Computed values

r2SCAN molecular dynamics predicts that the recoil ejection of Si from the surface of adsorbate-free Si₀.₅Ge₀.₅(100) with p(2×2) dimer buckling (kick along the outward normal to the Si atom, which has 2 Si-Ge and 1 Si-Si bonds to the surface and lies 0.90 Å below the highest atom, 1.22 nm² cell at 0 K) (remark: not checked against measurements) has a residual outward Ek of escaped Si (est., E_recoil = 6.718 eV) of 0.12 eV and a residual outward Ek of escaped Si (est., E_recoil = 8.783 eV) of 2.43 eV.

HISS gives the Hᵢ–Oᵢ pair in InGaZnO₄ in P2/m, monoclinic (ordered cations, spin moment of 1 μB in the +2 charge state and 0 μB in the +1 charge state, with the +1 state in a metastable geometry) (remark: the pair isn't bound at some charges; such values missed their lab check) an Eem for electron capture at q = +2 (vertical, if radiative) of 1.33 eV and a vertical optical transition energy for hole ionization at q = +2 of 2.71 eV.

r²SCAN gives an O atom (bonded to 1 Ga and 3 Zn; to 1 In and 3 Zn without the defect; 1.70 Å from the defect) at an O vacancy (charge 0; the missing O was bonded to 1 In, 1 Ga and 2 Zn; nearest metals Zn at 1.7 Å, In at 1.7 Å, Ga at 2.0 Å, Zn at 2.4 Å and Zn at 3.5 Å) in amorphous oxide with a metal composition of In:Ga:Zn = 2:1:3 (remark: such values missed their lab check; a learned potential made the glass; it may ionize in a larger cell; includes a lasting rearrangement of the glass) a C_Q (e²qQ/h) of ¹⁷O of -1.37 MHz and a η (EFG) of 0.20.

ωB97M-V//ωB97X-D3(BJ) gives the gas-phase DEA channel Au(OH) + e⁻ → Au⁻ + OH (remark: not checked against measurements; unsure, as CCSD(T) disagrees) a thermochemical threshold at 0 K of 0.45 eV.

HSE06 at r2SCAN's lattice predicts that O on N's site next to interstitial O in beta-Si3N4 in P63/m (charge -1, Cs symmetry, atom: the defect's O with the longer distance to its nearest Si, with 2 Si as neighbours) (remark: the structure may be metastable in r2SCAN) has a highest single-atom vibrational wavenumber with all other atoms frozen of 879 cm⁻¹.

rev-vdW-DF2 gives the H-transfer step from adsorbed CH₃CH₂CH to the Ru(0001) surface, CH₃CH₂CH* → CH₃CH₂C* + H* (remark: not checked against measurements) a reaction energy at infinite separation of the adsorbed species of -0.72 eV.

PBE0-D3(BJ) on r2SCAN+rVV10 geometries gives one H2 molecule in Si₂N₂O glass (bottleneck of one cell, ring = 6 Si + 2 N + 4 O, d(bottleneck center–nearest atom) = 1.97 Å in the unperturbed host, guest–host d_min = 2.13 Å for H···O) (remark: not checked against measurements; a learned potential made the glass) an Ea for permeation (highest transition state on the easiest route through the glass vs. the free gas) of 0.98 eV and a diffusion activation energy ED (maximum along the most favourable pathway through the glass, measured from the most stable site) of 1.18 eV.

r²SCAN predicts that amorphous indium gallium zinc oxide (In:Ga:Zn = 10:1:1 in atomic ratio) with interstitial fluorine (EF − E_CBM = 0, Δμ = 0 with respect to ½F₂) (remark: a learned potential made the glass; not checked against measurements) has a σ(E_f) over sites, q = -1 of 0.29 eV.

transition-state theory on rev-vdW-DF2//r2SCAN+rVV10 predicts that Mo(CO)6 adsorbed on a full inhibitor layer of butylphosphonic acid (bound by BuPO3H2 + OH* → PC4H10O3* + H2O; 5.4 per nm²), less one molecule per cell, on a-Al₂O₃ slab with 7.2 surface OH per nm² (supercell area 1.11 nm², p_gas = 10 Pa) (remark: not checked against measurements; one patch of a glass that a learned potential made; the reference layer relaxed to a lower form; the slab has a lower form; with estimated vibrations) has a log10 of the equilibrium fractional coverage by the intact molecule at 250 °C, ignoring reactions of -8.7.

r2SCAN-D4//PBE0-D3(BJ) predicts that the gas-phase reaction Hf(iBu)(OMe)3 → HfH(OMe)3 + Me2C=CH2 (remark: not checked against measurements) has a reaction enthalpy at 298 K of 102.4 kJ/mol.

RPBE on rescaled r2SCAN geometries gives a free-standing (001) slab, 1.18 nm thick, of NbAs in I4₁md, tetragonal (8 atomic layers thick, inequivalent surfaces, Nb-terminated top covered by an ordered nitrogen overlayer at 8.3 atoms nm⁻², T = 300 K, current ∥ the more conductive in-plane ⟨100⟩ axis) (remark: not checked against measurements) a ballistic Landauer conductance per width of 6.50 G₀/nm, a Sharvin conductance per unit cross section GSh/A of 0.424 ×10¹⁵ S/m², a ballistic G/A as a fraction of the bulk value of 7.93, an electrical conductivity normalized to the bulk value for the same constant relaxation time of 5.96 and a ballistic conductance relative to the clean film along the same crystal direction of 1.36.

scalar-relativistic Hartree-Fock gives an isolated pair of neutral Ne and Cd atoms (lowest electronic state found, classical scattering by the repulsive part of the potential, by centre-of-mass energy) (remark: not checked against measurements) a momentum-transfer cross section at 100 eV of 3.46 Å², a momentum-transfer cross section at 300 eV of 1.99 Å², a momentum-transfer cross section at 1000 eV of 0.980 Å² and a momentum-transfer cross section at 3000 eV of 0.459 Å².

HISS gives interstitial H in amorphous In-Ga-Zn oxide (In:Ga:Zn = 1:1:2) (162-atom sample no. 5) (remark: a learned potential made the glass; the activation energy is too high, to judge by measurements) an Em (long-range, from the deepest site), q = +1 of 1.32 eV.

Measurements on HfSi (Pnma) find a formation enthalpy of -142 kJ/mol (298 K). r2SCAN+rVV10//rev-vdW-DF2 gives FeB-type HfSi a formation energy per atom of -0.9 eV per atom.

harmonic transition-state theory on r2SCAN+rVV10//rev-vdW-DF2 predicts that decomposition of adsorbed CCC to adsorbed C2 and adsorbed atomic carbon on the Mo(111) surface (remark: the same calculation in rev-vdW-DF2 missed its lab check on barriers) has a log10 of the rate constant of the forward reaction in s⁻¹ at 200 °C of 5.0, a log10 of the rate constant of the forward reaction in s⁻¹ at 300 °C of 6.4, a log10 of the rate constant of the forward reaction in s⁻¹ at 400 °C of 7.4 and a log10 of the reverse rate constant in s⁻¹ at 300 °C, per site at unit coverages of -3.8.

PBEsol predicts that the band of the rock of CH3 bonded to C (mixed with the C-C stretch of CH3 bonded to C; rock of CH3 bonded to N; the 2nd highest in wavenumber of 4 such; 4 modes per cell) at the reacting site after the step Si-H* + Hf(NEtMe)4 → Si-Hf(NEtMe)3* + HNEtMe on Si(100)-(2×1) with the dangling bond of each dimer atom saturated by H (1.2 nm² supercell) (remark: not checked against measurements; the product may have lower forms; rough, from few k-points) has an in-plane IR intensity per cell (x + y) of 7.0 km/mol.